First-principles data

According to ωB97M-V//ωB97X-D3(BJ), gaseous TaCl4(hfac) (name: tetrachloro(hexafluoroacetylacetonato)tantalum) has a C 2p share of the extra electron's orbital in the relaxed anion of 60 %, a O 2p share of the extra electron's orbital in the relaxed anion of 16 %, a Ta 5d share of the extra electron's orbital in the relaxed anion of 10 %, a Cl 3p share of the extra electron's orbital in the relaxed anion of 7 % and a root-mean-square radius of the extra electron's orbital in the relaxed anion of 2.1 Å.